DFT results

With PBE, we obtain for a neutral Al vacancy in Al4As3P in P-43m (32-atom cell) (remark: doubtful: the moment doesn't fit the electron count, so bands are partly filled on this k-mesh) a calculated widest gap in the density of states around E_F of 0.966 eV and a calculated highest occupied to lowest unoccupied eigenvalue gap of 0.000 eV.
With r2SCAN, we obtain for aluminum oxide in No. 148 a calculated widest gap in the density of states around E_F of 7.047 eV and a calculated highest occupied to lowest unoccupied eigenvalue gap of 7.047 eV. In experiments on Al2O3 (phase not stated), the band gap is 8.7 eV.